We ran r2SCAN meta-GGA on Co₂CuAl (space group Fm3̄m) and found that its lowest Γ-point phonon frequency excluding acoustic modes (imaginary reported as negative) is 205.3 cm^-1.
We ran PET-MAD-S 1.6 (machine-learned potential) on Ti₆Cd₂Cu (space group Fmmm) (+0.75% [010] uniaxial strain) and found that its lowest Γ-point phonon frequency excluding acoustic modes (imaginary reported as negative) is 77.82 cm^-1.
When BaSrCdB₂O₆ (space group Cm) is calculated with r2SCAN meta-GGA, the lowest Γ-point phonon frequency excluding acoustic modes (imaginary reported as negative) is 89.55 cm^-1, the mean high-frequency relative permittivity is 3.279 and the orientationally averaged refractive index in the long-wavelength limit is 1.811.
When Nb₅VIn₂ (space group I4/mmm) is calculated with DFT (PBEsol), the lowest Γ-point phonon frequency excluding acoustic modes (imaginary reported as negative) is 87.25 cm^-1.
We ran r2SCAN meta-GGA on SrIr₂As₂ (space group I4/mmm) and found that its lowest Γ-point phonon frequency excluding acoustic modes (imaginary reported as negative) is 86.16 cm^-1.
We ran PET-OMat-S (machine-learned potential) on Zr₄MgSn (space group I422) and found that its lowest Γ-point phonon frequency excluding acoustic modes (imaginary reported as negative) is 12.71 cm^-1.
When TaRhNi4 (space group F-43m) (+1.5% biaxial strain in the (001) plane) is calculated with SevenNet-0 (machine-learned potential), the lowest Γ-point phonon frequency excluding acoustic modes (imaginary reported as negative) is -39.51 cm^-1.
When 2H-BaNiO3 (space group P63/mmc) (-3% uniaxial strain along [0001]) is calculated with HSE06 hybrid DFT, the lowest Γ-point phonon frequency excluding acoustic modes (imaginary reported as negative) is 48.23 cm^-1.
When half-Heusler ZrRuTe (+2.4% strain along [111], no Poisson relaxation) is calculated with N12, the lowest Γ-point phonon frequency excluding acoustic modes (imaginary reported as negative) is 174.6 cm^-1.
When Ag₂HgSiSe₃Te (space group Cm) (+1.5% biaxial strain in (001), no Poisson relaxation) is calculated with DFT (PBEsol), the lowest Γ-point phonon frequency excluding acoustic modes (imaginary reported as negative) is 19.52 cm^-1.
We ran rVV10 on FeSi2 (space group P4/mmm) (+2% uniaxial strain along [001], other dimensions held) and found that its lowest Γ-point phonon frequency excluding acoustic modes (imaginary reported as negative) is 219.5 cm^-1.
We ran SevenNet-l3i5 (machine-learned potential) on MgZrCu₄ (space group F4̄3m) and found that its lowest Γ-point phonon frequency excluding acoustic modes (imaginary reported as negative) is 91.05 cm^-1.
We ran DFT (PBEsol) on WFe (space group Cmmm) and found that its lowest Γ-point phonon frequency excluding acoustic modes (imaginary reported as negative) is 74.37 cm^-1.
When Sc₅RuAl₄ (space group P4/mmm) is calculated with PET-MAD-S 1.6 (machine-learned potential), the lowest Γ-point phonon frequency excluding acoustic modes (imaginary reported as negative) is 87.04 cm^-1.
We ran DFT (PBEsol) on Ga₂AlN₂P (space group Cm) and found that its lowest Γ-point phonon frequency excluding acoustic modes (imaginary reported as negative) is 125.5 cm^-1.
When Cd₃SnSe₄ (space group I4̄2m) (-2% [100] uniaxial strain) is calculated with MACE-MPA-0 (machine-learned potential), the lowest Γ-point phonon frequency excluding acoustic modes (imaginary reported as negative) is 25.22 cm^-1.